Calculated properties

At the HSE06 on r2SCAN geometries level, an O atom (neighbours Zn at 1.98 Å (which has 4 O), Zn at 2.04 Å (3 O), In at 2.13 Å (4 O), In at 2.28 Å (5 O); 3.39 Å from the defect) at an O vacancy (charge +1; the missing O was bonded to 1 Ga and 2 Zn; nearest metals Ga at 1.6 Å, Zn at 1.9 Å, Ga at 3.0 Å, Zn at 3.2 Å and Ga at 3.7 Å) in underdense amorphous InGaZnO4 of density 5.53 g/cm³ (remark: a learned potential made the glass; this form is never the stable one in HSE06) shows a site-projected s spin magnetisation (PAW sphere) of 0.006 electrons and a p spin population ρ_p inside the atom's PAW sphere of 0.048 electrons.
According to HSE06 on r2SCAN geometries, a Ga atom (neighbours O at 1.87, 1.89 and 1.89 Å; nearest metal Zn at 3.07 Å; 1.91 Å from the defect) with the most spin in its sphere at an O vacancy holding one H (charge 0; as H on metal; the missing O was bonded to 2 Ga and 1 Zn; nearest metals Ga at 1.9 Å, Ga at 1.9 Å, Zn at 2.0 Å, Ga at 3.6 Å and Ga at 3.6 Å) in amorphous Ga-Zn-O with Ga:Zn = 1:1 (remark: a learned potential made the glass; it may ionize in a larger cell; this form is never the stable one in HSE06) has a site-projected s spin magnetisation (PAW sphere) of 0.184 electrons, a p spin population ρ_p inside the atom's PAW sphere of 0.111 electrons and a d-projected spin population within the atomic PAW sphere of 0.005 electrons.
According to r²SCAN, a Ga atom (neighbours O at 1.82, 1.84 and 1.88 Å; nearest metal Ga at 2.72 Å; 2.82 Å from the defect) with the most spin in its sphere at an O vacancy holding one H (charge 0; as H on metal; the missing O was bonded to 1 Ga and 3 Zn; nearest metals Ga at 1.8 Å, Zn at 1.9 Å, Zn at 2.4 Å, Zn at 2.7 Å and Ga at 2.9 Å) in In-Ga-Zn oxide (amorphous, 1:3:6 metal atomic ratio) (remark: a learned potential made the glass; it may ionize in a larger cell; this form is never the stable one in HSE06) has a site-projected s spin magnetisation (PAW sphere) of 0.066 electrons, a p spin population ρ_p inside the atom's PAW sphere of 0.064 electrons and a d-projected spin population within the atomic PAW sphere of 0.016 electrons.
At the LAK on r2SCAN geometries level, an In atom (neighbours O at 2.00, 2.13, 2.17, 2.19 and 2.21 Å; nearest metal Ga at 3.05 Å; 5.24 Å from the defect) at an O vacancy holding one H (charge 0; as H on metal; the missing O was bonded to 1 In and 2 Ga; nearest metals Ga at 1.6 Å, Ga at 1.9 Å, In at 2.5 Å, Zn at 3.3 Å and In at 3.5 Å) in amorphous In-Ga-Zn oxide (In:Ga:Zn = 1:3:2) (remark: a learned potential made the glass; it may ionize in a larger cell; this form is never the stable one in HSE06) shows a site-projected s spin magnetisation (PAW sphere) of 0.002 electrons, a p spin population ρ_p inside the atom's PAW sphere of 0.000 electrons and a d-projected spin population within the atomic PAW sphere of 0.001 electrons.
At the r²SCAN level, an In atom (neighbours O at 2.13, 2.13, 2.16, 2.17 and 2.21 Å; nearest metal Zn at 2.95 Å; 6.56 Å from the defect) at an O vacancy holding one H (charge 0; as H on metal; the missing O was bonded to 1 In and 2 Zn; nearest metals Zn at 1.8 Å, Zn at 2.2 Å, Zn at 2.8 Å, In at 3.0 Å and Zn at 3.3 Å) in amorphous In-Ga-Zn oxide (In:Ga:Zn = 1:1:2) (remark: a learned potential made the glass; it may ionize in a larger cell; this form is never the stable one in HSE06) shows a site-projected s spin magnetisation (PAW sphere) of 0.005 electrons, a p spin population ρ_p inside the atom's PAW sphere of 0.000 electrons and a d-projected spin population within the atomic PAW sphere of 0.001 electrons.
At the r²SCAN level, an In atom (neighbours O at 2.09, 2.13, 2.14, 2.20 and 2.27 Å; nearest metal Zn at 3.22 Å; 3.78 Å from the defect) at an O vacancy (charge +1; the missing O was bonded to 3 In and 1 Ga; nearest metals In at 2.4 Å, In at 2.4 Å, In at 2.6 Å, Ga at 2.9 Å and Zn at 3.1 Å) in In-Ga-Zn oxide (amorphous, 1:2:1 metal atomic ratio) (remark: a learned potential made the glass; it may ionize in a larger cell; this form is never the stable one in HSE06) shows a site-projected s spin magnetisation (PAW sphere) of 0.004 electrons, a p spin population ρ_p inside the atom's PAW sphere of 0.000 electrons and a d-projected spin population within the atomic PAW sphere of 0.000 electrons.
According to HSE06 on r2SCAN geometries, a Zn atom (neighbours O at 1.89 and 1.97 Å; H at 1.58 Å; nearest metal Zn at 3.16 Å; 1.58 Å from the defect) at an O vacancy holding one H (charge 0; as H on metal; the missing O was bonded to 1 Ga and 3 Zn; nearest metals Ga at 1.7 Å, Zn at 2.1 Å, Zn at 2.1 Å, Zn at 2.5 Å and Ga at 3.2 Å) in amorphous Ga-Zn-O with Ga:Zn = 1:5 (remark: a learned potential made the glass; this form is never the stable one in HSE06) has a site-projected s spin magnetisation (PAW sphere) of -0.001 electrons, a p spin population ρ_p inside the atom's PAW sphere of 0.012 electrons and a d-projected spin population within the atomic PAW sphere of 0.008 electrons.
At the HSE06 on r2SCAN geometries level, an In atom (neighbours O at 2.10, 2.11, 2.11, 2.14 and 2.21 Å; nearest metal Ga at 3.06 Å; 2.36 Å from the defect) at an O vacancy (charge +1; the missing O was bonded to 4 In; nearest metals In at 2.1 Å, In at 2.2 Å, In at 2.4 Å, In at 2.5 Å and Ga at 3.4 Å) in amorphous In-Ga-O with In:Ga = 2:1 (remark: a learned potential made the glass; it may ionize in a larger cell; this form is never the stable one in HSE06) shows a site-projected s spin magnetisation (PAW sphere) of 0.016 electrons, a p spin population ρ_p inside the atom's PAW sphere of 0.005 electrons and a d-projected spin population within the atomic PAW sphere of 0.004 electrons.
According to HSE06 on r2SCAN geometries, an In atom (neighbours O at 2.08, 2.09, 2.13, 2.33 and 2.49 Å; nearest metal In at 3.18 Å; 2.14 Å from the defect) with the most spin in its sphere at an O vacancy (charge +1; the missing O was bonded to 3 In; nearest metals In at 2.1 Å, In at 2.4 Å, In at 3.2 Å, In at 3.3 Å and Ga at 3.5 Å) in amorphous In-Ga-Zn oxide (In:Ga:Zn = 3:2:1) (remark: a learned potential made the glass; it may ionize in a larger cell; this form is never the stable one in HSE06) has a site-projected s spin magnetisation (PAW sphere) of 0.086 electrons, a p spin population ρ_p inside the atom's PAW sphere of 0.041 electrons and a d-projected spin population within the atomic PAW sphere of 0.003 electrons.
At the LAK on r2SCAN geometries level, a Ga atom (neighbours O at 1.86, 1.92, 1.92, 1.94 and 2.02 Å; nearest metal Ga at 2.82 Å; 4.04 Å from the defect) at interstitial H (charge 0; as H on metal; nearest metals Ga at 2.0 Å, Ga at 2.4 Å, Ga at 2.9 Å, Ga at 3.0 Å and Ga at 3.0 Å) in amorphous Ga-Zn oxide (Ga:Zn = 5:1) (remark: a learned potential made the glass; this form is never the stable one in HSE06) shows a site-projected s spin magnetisation (PAW sphere) of 0.001 electrons, a p spin population ρ_p inside the atom's PAW sphere of 0.002 electrons and a d-projected spin population within the atomic PAW sphere of 0.001 electrons.
According to LAK on r2SCAN geometries, a Ga atom (neighbours O at 1.83, 1.94, 2.04 and 2.10 Å; nearest metal Ga at 2.71 Å; 1.73 Å from the defect) with the most spin in its sphere at an O vacancy (charge +1; the missing O was bonded to 1 In and 2 Ga; nearest metals Ga at 1.7 Å, Ga at 1.7 Å, In at 2.6 Å, In at 3.6 Å and In at 3.9 Å) in amorphous In-Ga oxide (In:Ga = 1:1) (remark: a learned potential made the glass; this form is never the stable one in HSE06) has a site-projected s spin magnetisation (PAW sphere) of 0.072 electrons, a p spin population ρ_p inside the atom's PAW sphere of 0.085 electrons and a d-projected spin population within the atomic PAW sphere of 0.009 electrons.
According to LAK on r2SCAN geometries, a Ga atom (neighbours O at 1.82, 1.89, 1.89, 2.04 and 2.09 Å; nearest metal Zn at 2.84 Å; 2.35 Å from the defect) at interstitial H (charge 0; as H on metal; nearest metals Zn at 1.8 Å, Zn at 2.1 Å, Ga at 2.4 Å, Zn at 2.4 Å and Zn at 2.9 Å) in amorphous In-Ga-Zn oxide (In:Ga:Zn = 1:1:4) (remark: a learned potential made the glass; this form is never the stable one in HSE06) has a site-projected s spin magnetisation (PAW sphere) of -0.003 electrons, a p spin population ρ_p inside the atom's PAW sphere of -0.005 electrons and a d-projected spin population within the atomic PAW sphere of 0.000 electrons.
At the LAK on r2SCAN geometries level, an In atom (neighbours O at 2.13, 2.13, 2.17, 2.21 and 2.23 Å; H at 1.87 Å; nearest metal Ga at 3.12 Å; 1.87 Å from the defect) at interstitial H (charge 0; as H on metal; nearest metals Zn at 1.7 Å, In at 1.9 Å, In at 2.8 Å, Zn at 2.9 Å and Zn at 3.0 Å) in amorphous In-Ga-Zn oxide (In:Ga:Zn = 3:1:2) (remark: a learned potential made the glass; the structure isn't a minimum in HSE06; this form is never the stable one in HSE06) shows a site-projected s spin magnetisation (PAW sphere) of 0.000 electrons, a p spin population ρ_p inside the atom's PAW sphere of 0.009 electrons and a d-projected spin population within the atomic PAW sphere of 0.015 electrons.
According to r²SCAN, a Zn atom (neighbours O at 1.84, 1.87 and 2.07 Å; nearest metal Zn at 2.81 Å; 2.16 Å from the defect) at an O vacancy (charge +1; the missing O was bonded to 1 Ga and 3 Zn; nearest metals Ga at 2.0 Å, Zn at 2.2 Å, Zn at 2.3 Å, Zn at 2.7 Å and Zn at 3.3 Å) in amorphous Ga-Zn-O with Ga:Zn = 1:2 (remark: a learned potential made the glass; this form is never the stable one in HSE06) has a site-projected s spin magnetisation (PAW sphere) of 0.001 electrons, a p spin population ρ_p inside the atom's PAW sphere of 0.005 electrons and a d-projected spin population within the atomic PAW sphere of 0.010 electrons.
According to LAK on r2SCAN geometries, a Ga atom (neighbours O at 1.80, 1.82, 1.88 and 1.89 Å; nearest metal Ga at 2.98 Å; 4.26 Å from the defect) at an O vacancy (charge +1; the missing O was bonded to 3 Ga; nearest metals Ga at 1.6 Å, Ga at 1.9 Å, Ga at 2.2 Å, Zn at 3.4 Å and Ga at 3.5 Å) in amorphous Ga-Zn-O with Ga:Zn = 2:1 (remark: a learned potential made the glass; this form is never the stable one in HSE06) has a site-projected s spin magnetisation (PAW sphere) of 0.001 electrons, a p spin population ρ_p inside the atom's PAW sphere of 0.002 electrons and a d-projected spin population within the atomic PAW sphere of 0.001 electrons.
At the r²SCAN level, an In atom (neighbours O at 2.08, 2.13, 2.16, 2.22 and 2.22 Å; nearest metal Zn at 3.22 Å; 2.46 Å from the defect) at an O vacancy (charge +1; the missing O was bonded to 2 In and 1 Ga; nearest metals Ga at 1.8 Å, In at 2.5 Å, In at 2.5 Å, Zn at 2.9 Å and Ga at 3.0 Å) in In-Ga-Zn oxide (amorphous, 2:3:1 metal atomic ratio) (remark: a learned potential made the glass; it may ionize in a larger cell; this form is never the stable one in HSE06) shows a site-projected s spin magnetisation (PAW sphere) of 0.013 electrons, a p spin population ρ_p inside the atom's PAW sphere of 0.005 electrons and a d-projected spin population within the atomic PAW sphere of 0.004 electrons.